Formula	Symmetry	Case	lab value	Theory	Remark	Result
tetragonal calcium pyroarsenate	P4_12_12	-	-	r²SCAN	-	bulk modulus B 93 GPa
rhombohedral gallium oxide	R-3m	-	Ga2O3 (β, C2/m): electronic permittivity 3.53	r²SCAN	-	electronic contribution to the dielectric constant from r2SCAN 3.79
Ga8Ti7OsO28	P1	-	-	HSE06	-	ΔEf -2.37 eV/atom
(010) orthorhombic ZrGa2Ge surface	Cmcm	slab: large	-	BEEF-vdW, on RPBE's structures	-	BEEF-vdW hydrogen adsorption energy E_ads 0.03 eV; OH adsorption energy (BEEF-vdW) -0.24 eV; ΔE_H* − ΔE_OH* (BEEF-vdW) 0.27 eV
monoclinic Cs4SnGeSi2	C2/c	-	-	HSE06	-	computed minimum vertical gap between the valence and conduction bands 1.42 eV; computed Eg (with SOC) 1.40 eV
orthorhombic MgAu2HfO4	Pbcn	-	-	r²SCAN	-	ΔEf -2.15 eV/atom
Ba3MnO5	I4/mcm	(101) surface	-	r²SCAN	-	r2SCAN E_ads(H2, molecular) -0.15 eV
(113) triclinic Ba4Sr4CaCd3Mo4O24 surface	P-1	against: GaAs	-	band alignment (HSE06, as a correction to r2SCAN)	about 1.0 eV less on a face of like energy	barrier height min(Φe, Φh) from GaAs at the HSE06 level 0.85 eV
KBa6SrBi3Te3	R3	neutral Te vacancy, Te-rich	-	r2SCAN+rVV10	-	formation energy E_f 4.58 eV
monoclinic BiNbO5	Cc	-	-	r²SCAN	-	elastic shear modulus 60 GPa; Young's modulus 152 GPa
rhombohedral Zn3In3GaAs4Te3	R3	-	-	r2SCAN+rVV10	-	atomic volume 27.2 Å³ per atom
(0001) trigonal Ag10Hg3In3 surface	P-3m1	-	-	RPBE	on (0001), S next to Ag and Hg, H to Hg	RPBE energy of H2S fragments coadsorbed on neighboring sites 0.97 eV
(01-18) rhombohedral CoBO3 surface	R-3c	non-spin-polarized	-	r²SCAN	-	specific surface energy 1.79 J/m²
orthorhombic ordered In0.5Ga0.5Te	Pnma	-	-	r2SCAN+rVV10	-	elastic shear modulus 15 GPa; Young's modulus 37 GPa
Cs4Li4Cu2Ga2Se5S3	C2	(13-1) surface	-	r²SCAN	-	specific surface energy 0.38 J/m²
(102) tetragonal LaCu2Si2 surface	I4/mmm	-	-	r²SCAN	-	specific surface energy 1.37 J/m²
monoclinic Cs2Na2SnSi11As10P2	Pm	-	-	r²SCAN	-	bulk modulus B 28 GPa
triclinic Li3Mg2Al7Sb4Te8	P1	-	-	derived from HSE06, and from the study of doping limits (r2SCAN+rVV10, against HSE06's band edges)	-	width of the Fermi-level window between the doping limits 0.46 eV
rhombohedral ordered BaTe0.5S0.5	R-3m	-	-	HSE06	-	net spin moment 0.00 μ_B/atom
tetragonal yttrium oxytelluride	I4/mmm	-	-	r2SCAN+D4	-	bulk modulus B 88 GPa
orthorhombic Mg7Co2O9	Cmmm	-	-	r2SCAN+U	-	density 4.25 g/cm^3; ΔE vs. competing phases 0 meV/atom
(11-1) alpha-zinc pyrovanadate surface	-	-	-	r2SCAN+rVV10	about 0.5 eV more on a face of like energy	ionisation energy I at the semilocal level 7.38 eV; E_vac − E_CBM (semilocal DFT) 4.67 eV
rhombohedral SrMg3Hf4O12	R3	neutral V_O defect, O-rich conditions	-	r²SCAN	-	formation energy E_f 7.02 eV
cubic MnTi3N4	Pm-3m	-	-	r²SCAN	-	elastic shear modulus 181 GPa; Young's modulus 442 GPa
orthorhombic NiPtSi2	Pmc2_1	H_i defect	-	r²SCAN	in a cell of 16 atoms	single-atom hydrogen binding energy in the host -1.29 eV; volume change on inserting one H atom 4.4 Å³
tetragonal PdPtHg2	P4/mmm	-	-	r²SCAN	-	net spin moment 0.00 μ_B/atom
monoclinic LaWB4	P2/m	-	-	r2SCAN+rVV10	-	atomic volume 11.5 Å³ per atom
orthorhombic Ba2Ge2BN	Imm2	-	-	r2SCAN+rVV10	-	net spin moment 0.00 μ_B/atom
monoclinic TlGaI4	P2_1/c	-	-	r2SCAN+rVV10	-	ΔEf -0.65 eV/atom
langasite-type strontium gallium germanate	-	-	-	G0W0 from r2SCAN (with r2SCAN's spin-orbit coupling added)	-	computed min. direct gap (G0W0, incl. SOC) 5.60 eV; computed Eg,dir − Eg (G0W0+SOC) 0.17 eV
Ac2MgGeO6	Cmc21	-	-	HSE06	-	atomic volume 15.3 Å³ per atom
monoclinic InSn2Te2Br	P2_1/m	-	-	r2SCAN+rVV10	-	net spin moment 0.00 μ_B/atom